First-principles data

one adsorbed Ag atom on a (110)-oriented Cu substrate compressed by 1.5% along both in-plane directions | r2SCAN+rVV10 | distance to the nearest Cu atom (at the easiest hop's saddle) 2.45 Å | height above the clean surface's outermost atom (at the easiest hop's saddle) 1.42 Å | Bader charge (at the easiest hop's saddle) -0.02 e | magnitude of its Hirshfeld spin moment (at the easiest hop's saddle) 0.00 μB